DFT results

At the PET-OMat-S (machine-learned potential) level, Ba$_3$Ag$_3$AuIn$_2$ (Cm) (-1% biaxial strain in the (100) plane) shows a strain energy E$_s$ of 1.098 meV/atom and an average in-plane stress (tensile positive) of -0.556 GPa.
According to MS-PBEl, Al$_8$C$_2$S$_7$O (Cm) (-0.75% biaxial strain in the (010) plane) has a strain energy E$_s$ of 0.825 meV/atom and an average in-plane stress (tensile positive) of -0.864 GPa.
At the r²SCAN+D3(BJ) level, TlGaSSe (P6$_3$mc) (+3.6% uniaxial strain along [11-20]) shows a strain energy E$_s$ of 6.491 meV/atom and a uniaxial stress σ (positive in tension) of 2.169 GPa.
At the LDA level, hexagonal cadmium sulfide (+3% shear strain between [0001] and [11-20]) shows a strain energy E$_s$ of 1.025 meV/atom and a shearing stress of 0.452 GPa.
At the rVV10+U level, ZnHgSSe (P3m1) (-4.5% biaxial strain in the (10-10) plane) shows a strain energy E$_s$ of 26.95 meV/atom and an average in-plane stress (tensile positive) of -3.761 GPa.
According to PET-OMat-S (machine-learned potential), TaMnIr$_2$ (Pmmm) (+1.5% biaxial strain in the (001) plane, other dimensions held) (remark: not the ground state) has a strain energy E$_s$ of 10.86 meV/atom and an average in-plane stress (tensile positive) of 7.724 GPa.
At the PET-OMAD-S (machine-learned potential) level, FeSi-type ruthenium monosilicide (+1.6% uniaxial strain along [110]) shows a strain energy E$_s$ of 2.335 meV/atom and a uniaxial stress σ (positive in tension) of 3.692 GPa.
According to bond-order (force field), wurtzite zinc telluride (-1.6% biaxial strain in the (10-10) plane) has a strain energy E$_s$ of 4.118 meV/atom and an average in-plane stress (tensile positive) of -1.521 GPa.